Simulation summary

Within r2SCAN+D3(BJ)-ATM, a (100) slab of tetragonal Mg3WRh4 [I4/mmm] (8.7 Å thick film) (remark: doubtful: it includes the strain energy of another functional's geometry) is found to have a surface energy per unit area of 2.12 J/m².
Within rev-vdW-DF2, a (100) slab of monoclinic Ag2F5 [C2/c] (13.5 Å thick film) (remark: doubtful: it includes the strain energy of another functional's geometry) is found to have a surface energy per unit area of 0.37 J/m².
Within SevenNet-l3i5 (machine-learned potential), the (100) surface of BaAg2SiSe2Te2 [C2] (7.3 Å film) is found to have a surface energy per unit area of 0.12 J/m².
The (100) surface of La3Cu2Sn2 [Immm] (8.8 Å film) was studied in MACE-MPA-0 (machine-learned potential), where its surface energy per unit area equals 0.89 J/m².
Within DFT-r2SCAN, the (110) surface of SrCaPdGa [Amm2] (10.7 Å film) is found to have a surface energy per unit area of 0.71 J/m².
Within DFT-HSE06, a (100) slab of orthorhombic Sr2MgBi2 [Cmc2_1] (7.3 Å thick film) is found to have a surface energy per unit area of 0.72 J/m².
Within DFT-PBEsol, a (100) slab of tetragonal SrMgAg [P4/nmm] (6.8 Å thick film) is found to have a surface energy per unit area of 0.69 J/m².
Within rev-vdW-DF2, a (001) slab of orthorhombic Ta2Pd [Fmmm] (12.8 Å thick film) (remark: doubtful: it includes the strain energy of another functional's geometry) is found to have a surface energy per unit area of 3.54 J/m².
A (001) slab of tetragonal RuIrCu [P4/nmm] (10.8 Å thick film) was studied in DFT-r2SCAN, where its surface energy per unit area equals 3.35 J/m².
A (100) slab of tetragonal AgCuAl2Se4 [I-42m] (14.0 Å thick film) was studied in PET-OMat-S (machine-learned potential), where its surface energy per unit area equals 0.79 J/m².
Within optB88-vdW, a (100) slab of tetragonal ordered In0.25Ga0.25Al0.5P [I-42m] (11.1 Å thick film) (remark: doubtful: it includes the strain energy of another functional's geometry) is found to have a surface energy per unit area of 1.20 J/m².
The (100) surface of Ta2WB2 [P4/mbm] (9.1 Å film) was studied in DFT-PBEsol, where its surface energy per unit area equals 4.06 J/m².